DFT results

formula  space group  functional  result
monoclinic Cu<sub>2</sub>ZrTe<sub>2</sub>Se  No. 12  r2SCAN  shear modulus G 23.5 GPa; Young's modulus 60.3 GPa; Poisson ratio 0.28; density ρ 6.32 g/cm3; B 44.2 GPa; universal elastic anisotropy (A<sub>U</sub>) 0.43
orthorhombic BaAg<sub>6</sub>O<sub>4</sub>  No. 52  r2SCAN  average volume of silver atoms by Bader partitioning 19.9 Å3; average volume of barium atoms by Bader partitioning 23.3 Å3; average volume of oxygen atoms by Bader partitioning 12.6 Å3
cubic Y<sub>4</sub>MgGa<sub>12</sub>  No. 229  r2SCAN  real part of the dielectric function at 633 nm -8.9; optical dielectric constant (imaginary part, 633 nm) 35
tetragonal Ti<sub>3</sub>Rh<sub>2</sub>Pt  No. 123  r2SCAN  plasma frequency 4.11 eV; rms Fermi velocity ⟨v_F²⟩^(1/2) 3.24 ×10⁵ m/s; electrical resistivity times electron MFP 10.5 ×10⁻¹⁶ Ω m²; minimum plasma energy ħω_p 4.06 eV; maximum plasma energy ħω_p 4.19 eV; resistivity–mean free path product along the best axis 10.5 ×10⁻¹⁶ Ω m²
trigonal PuBrCl  No. 156  r2SCAN+rVV10  centre of gravity of the occupied Cl 3p states with respect to the Fermi energy -5.56 eV
tetragonal BaAu<sub>2</sub>ZnSn  No. 119  r2SCAN  imaginary dielectric function ε<sub>2</sub> (interband only) at 0.5 eV 30; imaginary dielectric function ε<sub>2</sub> (interband only) at 0.75 eV 43; imaginary dielectric function ε<sub>2</sub> (interband only) at 1 eV 30; imaginary dielectric function ε<sub>2</sub> (interband only) at 1.25 eV 29; imaginary dielectric function ε<sub>2</sub> (interband only) at 1.5 eV 31; imaginary dielectric function ε<sub>2</sub> (interband only) at 2 eV 17
monoclinic Sr<sub>2</sub>BiInO<sub>6</sub>  No. 14  r2SCAN  C<sub>11</sub> 211 GPa; C<sub>12</sub> 100 GPa; C<sub>13</sub> 94.5 GPa; C<sub>22</sub> 213 GPa; C<sub>23</sub> 86.5 GPa; C<sub>33</sub> 223 GPa
rhombohedral NaCd<sub>4</sub>P<sub>3</sub>  No. 166  r2SCAN  band gap pressure coefficient 14.6 meV/GPa; calculated band-gap deformation potential dE_g/d ln V -0.62 eV; calculated a<sub>V</sub> (lowest direct gap) -0.62 eV; B 42.7 GPa